DFT results

When trigonal PtCu$_5$Al$_4$ [P3m1, #156] (-3.6% isotropic strain within the (0001) plane) is calculated with r2SCAN meta-GGA, the strain perpendicular to the (0001) plane is 2.575 %.
We ran r2SCAN meta-GGA on trigonal Hf$_2$NiCu$_3$AlGa [P3m1, #156] (+2.25% isotropic strain within the (0001) plane) and found that its strain perpendicular to the (0001) plane is -1.309 %.
We ran DFT (PBEsol) on trigonal bismuth sesquioxide (Bi$_2$O$_3$) [P31c, #159] (-2.4% isotropic strain within the (0001) plane) and found that its strain perpendicular to the (0001) plane is 0.661 %.
We ran r2SCAN meta-GGA on In2Ga2PSb3 [P3m1] (-1.6% biaxial strain in the (0001) plane) and found that its strain perpendicular to the (0001) plane is 0.735 %.
We ran r2SCAN meta-GGA on hexagonal Fe$_6$GaGe [P$\bar{6}$m2, #187] (-3% isotropic strain within the (0001) plane) and found that its strain perpendicular to the (0001) plane is 1.542 %.
We ran DFT (PBEsol) on D019 Fe$_3$Ga [P6$_3$/mmc, #194] (-1% isotropic strain within the (0001) plane) and found that its strain perpendicular to the (0001) plane is 0.555 %.
When trigonal Sb$_3$Ga$_3$N$_5$As [P3m1, #156] (+1% isotropic strain within the (0001) plane) is calculated with r²SCAN+D3(BJ), the strain perpendicular to the (0001) plane is -0.616 %.
We ran r2SCAN meta-GGA on Nb3GeO6 [P6322] (+1.6% biaxial strain in the (0001) plane) and found that its strain perpendicular to the (0001) plane is -0.563 %.
We ran r²SCAN+rVV10 on trigonal rhenium(VI) chloride (ReCl$_6$) [P$\bar{3}$1m, #162] (-1% isotropic strain within the (0001) plane) and found that its strain perpendicular to the (0001) plane is 0.277 %.
We ran r2SCAN meta-GGA on trigonal CoNiV$_2$Sb$_4$ [P$\bar{3}$m1, #164] (-1.5% isotropic strain within the (0001) plane) and found that its strain perpendicular to the (0001) plane is 1.599 %.
When hexagonal Ta$_2$MoS$_4$Se$_2$ [P$\bar{6}$m2, #187] (-1.5% isotropic strain within the (0001) plane) is calculated with r²SCAN+rVV10, the strain perpendicular to the (0001) plane is 0.491 %.
We ran r²SCAN+D3(BJ) on trigonal TlGaSTe [P3m1, #156] (+2% isotropic strain within the (0001) plane) and found that its strain perpendicular to the (0001) plane is -1.549 %.
When rhombohedral Ti$_3$VCrN$_5$ [R3m, #160] (+1% isotropic strain within the (0001) plane) is calculated with DFT (PBEsol), the strain perpendicular to the (0001) plane is -0.812 %.
When Mg2ZrPbO6 [R3] (+3% biaxial strain in the (0001) plane) is calculated with HSE06 hybrid DFT, the strain perpendicular to the (0001) plane is -2.148 %.
We ran HSE06 hybrid DFT on trigonal actinium sesquioxide (Ac$_2$O$_3$) [P$\bar{3}$m1, #164] (-1% isotropic strain within the (0001) plane) and found that its strain perpendicular to the (0001) plane is 1.195 %.
We ran r2SCAN meta-GGA on hexagonal LaB$_4$C$_4$ [P$\bar{6}$m2, #187] (+1.2% isotropic strain within the (0001) plane) and found that its strain perpendicular to the (0001) plane is -0.279 %.
We ran r2SCAN meta-GGA on rhombohedral SnSi$_7$C$_2$Ge$_6$ [R3m, #160] (-1.6% isotropic strain within the (0001) plane) and found that its strain perpendicular to the (0001) plane is 0.573 %.
When V2Pt3S4Se6 [P3m1] (+1.5% biaxial strain in the (0001) plane) is calculated with r²SCAN+D3(BJ), the strain perpendicular to the (0001) plane is -2.751 %.